Simulation summary

formula; space group; system; method; remark; E_surf [J/m²]
PdNiGeSi (100) surface; Pmn21, no. 31; 5.2-Å-thick slab; SevenNet-0 (machine-learned potential); -; 0.91
HfVO4; Cmmm; (010) surface, 9.9 Å film; r2SCAN; -; 0.96
Sb4S3Te3; C2/m; (010) surface, 8.2 Å film; PBEsol; doubtful: it includes the strain energy of another functional's geometry; 0.46
LaFe2Ge2 (100) surface; I4/mmm, no. 139; 8.2-Å-thick slab; MACE-MPA-0 (machine-learned potential); -; 1.20
Ni2B (101) surface; I4/mcm, no. 140; 6.4-Å-thick slab; PBE; doubtful: it includes the strain energy of another functional's geometry; 2.24
AgInSe2 (11-20) surface; P3m1, no. 156; 4.3-Å-thick slab; MACE-MPA-0 (machine-learned potential); -; 0.17
Li6TeO6 (10-11) surface; R-3, no. 148; 5.0-Å-thick slab; PET-OMAD-S (machine-learned potential); -; 0.56
Hf2TiC2O; I4/mmm; (110) surface, 4.5 Å film; PBEsol; -; 1.72
rock-salt InN; Fm-3m; (110) surface, 6.6 Å film; PET-MAD-S 1.6 (machine-learned potential); -; 1.73
In2GaTe2Se (11-20) surface; P3m1, no. 156; 4.2-Å-thick slab; revPBE; doubtful: it includes the strain energy of another functional's geometry; 0.01
Zn2SSe (11-20) surface; R3m, no. 160; 7.9-Å-thick slab; PET-OMat-S+D3(BJ) (machine-learned potential); -; 0.57
CoCu; P-6m2; (11-20) surface, 4.9 Å film; PBEsol; -; 2.33
zinc-blende HgSe (110) surface; -; 11.1-Å-thick slab; RPBE; doubtful: it includes the strain energy of another functional's geometry; 0.11
HfTiGe2Si2 (100) surface; C2, no. 5; 8.8-Å-thick slab; MACE-MPA-0 (machine-learned potential); -; 1.45
TiAgAl2 (110) surface; P4/mmm, no. 123; 10.2-Å-thick slab; EAM (force field); -; 1.05
Si2P2S (010) surface; Cmc21, no. 36; 12.5-Å-thick slab; PBEsol; -; 0.74
WGe (001) surface; P213, no. 198; 7.5-Å-thick slab; PBE; -; 1.66
In2AlAs2Sb; P3m1; (11-20) surface, 6.5 Å film; PBEsol; -; 0.52
In3AsSb2 (010) surface; Imm2, no. 44; 20.3-Å-thick slab; PBEsol; -; 0.45
La3ScGe3 (11-20) surface; P-6m2, no. 187; 11.7-Å-thick slab; PET-OMAD-S (machine-learned potential); -; 0.84
LaFeSi (100) surface; P4/nmm, no. 129; 16.2-Å-thick slab; revPBE; doubtful: it includes the strain energy of another functional's geometry; 1.26
zinc-blende CdTe; F-43m; (110) surface, 4.7 Å film; RPBE; doubtful: it includes the strain energy of another functional's geometry; 0.08
In3Ga2As5 (100) surface; Imm2, no. 44; 8.4-Å-thick slab; SevenNet-l3i5 (machine-learned potential); -; 0.45
Nb2Cr2CN (010) surface; P21/m, no. 11; 4.6-Å-thick slab; r2SCAN+rVV10; doubtful: it includes the strain energy of another functional's geometry; 3.12